DFT results

Formula & System & Theory & Remark & ¹¹⁵In isotropic hyperfine coupling constant [MHz] & Principal hyperfine parameter A_ii of ¹¹⁵In (smallest in magnitude) [MHz] & Intermediate-magnitude principal value of the ¹¹⁵In hyperfine tensor [MHz] & Largest-magnitude principal value of the ¹¹⁵In hyperfine tensor [MHz] \\
\hline
amorphous InGaZnO4 (a-InGaZnO4) & In atom (neighbours O at 2.09, 2.11, 2.11, 2.20 and 2.39 Å; nearest metal Zn at 3.28 Å; 2.47 Å from the defect) at an O vacancy holding one H (charge 0; as H on metal; the missing O was bonded to 3 In and 1 Ga; nearest metals Ga at 1.7 Å, In at 2.0 Å, In at 2.3 Å, In at 2.5 Å and Ga at 3.4 Å) & LAK on r²SCAN geometries & not checked against measurements; a learned potential made the glass; the isotropic part lacks core polarization; this form is never the stable one in HSE06 & 164 & 162 & 162 & 170 \\